{"formula": "clean (0001) face of Al2O3 in the alpha phase", "case": "surface Al atom (bonded to 3 O, and to F of the adsorbate; 0.3 Å above the adsorbate-free surface's top heavy atom) beside reacted CF3COOH (split into C2F3O2 (on Al) and H (on O)), adsorbed at an areal density of 0.73/nm²", "xc": "PBEsol ΔSCF on r2SCAN+rVV10 geometries", "remark": "its lab check passed, but had no case like this; other products may be lower", "EB(Al 2p3/2) − EB(substrate Al 2p3/2) [eV]": 0.49}